DFT results

RPBE on rescaled rev-vdW-DF2 geometries run on O_Si in TiSi(210) (top surface layer, Si/Ti-terminated), axes b < c < a (remark: the same calculation in rev-vdW-DF2 missed its lab check on pure metals) finished: substitution energy (O taken from gaseous H2O minus H2, Si returned to solid Si) = 0.17 eV, segregation energy (from the like site 5.0 Å deep, negative if this site is favored) = -0.86 eV
ωB97M-V//ωB97X-D3(BJ) run on Co(CO)(NO)⁺ formation via neutral loss of CO from Co(CO)2(NO)⁺ in the gas phase (remark: not checked against measurements; unsure, as CCSD(T) disagrees; spin-contaminated) finished: dissociation energy at 0 K = 1.14 eV
r²SCAN-D4//ωB97X-D3(BJ) run on gas-phase reaction RuO4 + Si(NH2)4 → RuO3(NHSi(NH2)3)(OH), second reactant: a molecular model of an amino group; surface modeled: silicon nitride (remark: not checked against measurements; a species has a lower, rearranged form) finished: reaction enthalpy at 298 K = 72.2 kJ/mol
r²SCAN+rVV10 run on ZrO2 in the amorphous state, reaction Zr-O + H2 → Zr-H + H-O of one molecule with one Zr-O bond, after reaction at a single typical 2.02 Å bond, target Zr originally 7-fold coordinated by O, leaving O 3-fold by Zr at 107° and 145° to the bond (remark: a learned potential made the glass; other bonds change too; the attacked bond doesn't fully break) finished: distance from the attacked Zr to the leaving O = 2.12 Å, distance from the attacked Zr to the molecule's attacking H = 2.18 Å, distance from the molecule's attacking H to the transferred H = 3.30 Å, distance from the leaving O to the transferred H = 0.98 Å
r²SCAN+rVV10 run on one Ti atom on free-standing monolayer h-BN with a four-atom hole (one N and its three neighbours) whose 6 rim atoms are replaced by O, where it lands finished: Bader charge of Ti = 1.00 e, Hirshfeld moment of Ti = 2.08 μB, net spin moment = 2 μB, shortest Ti-O distance = 2.10 Å, shortest Ti-B distance = 2.20 Å
HSE06 on r²SCAN geometries run on amorphous oxide of In and Ga in the atomic ratio 1:5, Ga atom (bonded to 5 O; 3.24 Å from the defect) at interstitial H (charge -1; as H on metal; nearest metals Ga at 1.6 Å, Ga at 2.6 Å, Ga at 3.1 Å, Ga at 3.2 Å and Ga at 3.3 Å) (remark: such values missed their lab check; a learned potential made the glass; usually not the lowest form at this charge) finished: quadrupole coupling C_Q of ⁷¹Ga = 25.5 MHz
HSE06-D3(BJ)//r²SCAN+rVV10 run on clean GaN(0001) with a 2×2 Ga-adatom reconstruction, reaction CH4(g) → CH3* + H* (dissociative adsorption; CH3 goes to the Ga rest atom and H to the Ga adatom) at an adatom and the nearest rest atom (bare Ga and bare Ga), 1.05 nm² surface cell (remark: not checked against measurements) finished: adsorption energy before reaction (negative if bound) = -0.25 eV, reaction energy (from the separated reactants to the product) = -0.97 eV
r²SCAN run on ZrAl (space group No. 63), off-center Cl on the Zr site (remark: not checked against measurements) finished: formation energy relative to that of Cl's most stable site (extreme Zr-rich limit, where a native defect costs no energy) = 3.22 eV, formation energy relative to that of Cl's most stable site (extreme Al-rich limit, where a native defect costs no energy) = 0.54 eV, formation energy relative to that of Cl's most stable site (chemical potentials midway between their two extremes) = 1.88 eV
rev-vdW-DF2 run on Rh(cyclo[C(CHCH3)CHCHCHCH]) adsorbed on Rh(111) precovered with 3.0 I per nm², surface cell area 1.01 nm² (remark: this method missed its lab check on clean surfaces) finished: formation energy (against Rh(s), CH4(g) and H2(g)) = 6.40 eV, change in adsorption energy from the clean surface (positive if weaker) = 0.20 eV
HSE06 run on Sn on Ga's site with added F near the interface of amorphous Al2O3 on amorphous InGaZnO4, 6.9 Å into the amorphous InGaZnO4 from interface 1 (remark: one site in one model; includes a wider rearrangement of the stack; not checked against measurements) finished: passivation reaction energy (negative if exothermic) exchanging atoms with F2 molecules (Fermi level at mid-gap of amorphous InGaZnO4) = -1.63 eV, passivation reaction energy (negative if exothermic) from HF, releasing 1/2 H2 (Fermi level at mid-gap of amorphous InGaZnO4) = 1.27 eV
LC-ωPBE-D3(BJ)/SMD//B3LYP-D4 with no outer waters and a literature proton hydration energy run on dissociation of aqueous [WO2(C2H4NO2)(OH)(H2O)] into H⁺ and [WO2(C2H4NO2)(OH)2]⁻, ligand, in any protonation state: glycinate (remark: the same calculation in ωB97M-V/SMD missed its lab check; the method's mean absolute error on like measurements is 4.1 log units) finished: pKa at 25 °C = 2.9
r²SCAN molecular dynamics run on initially bare W(110), then modified (added F: 1.2 per nm²), recoil ejection of F from the surface, kick along the outward normal to the F atom, which has 2 F-W bonds to the surface and is outermost, 0.85 nm² cell at 0 K, one trajectory after a recoil of 5.294 eV (remark: the fragment may still share charge with the slab where its flight was stopped) finished: force pulling the F back (at 7.59 fs) = 2.80 eV/Å, force pulling the F back (at 16.44 fs) = 2.34 eV/Å, force pulling the F back (at 25.37 fs) = 1.70 eV/Å, force pulling the F back (at 38.54 fs) = 1.01 eV/Å, force pulling the F back (at 54.14 fs) = 0.33 eV/Å